Computed values

- AgS6TaTi2 (P3m1): HSE theoretical band gap Eg 0.00 eV
- BO3Tl (Pnma): HSE theoretical band gap Eg 1.33 eV
- thorite (O4SiTh): HSE theoretical band gap Eg 6.92 eV
- NaCu2Si (P63/mmc): r²SCAN theoretical band gap Eg 0.00 eV
- AlB2N3 (P-62m): DD-r2SCANH theoretical band gap Eg 5.07 eV
- HK3MoO5 (Cc): HSE theoretical band gap Eg 4.92 eV
- Cl2FeGaO2 (P21): r2SCAN+U+rVV10 theoretical band gap Eg 2.70 eV
- Cu4LuY (Imm2): r²SCAN theoretical band gap Eg 0.00 eV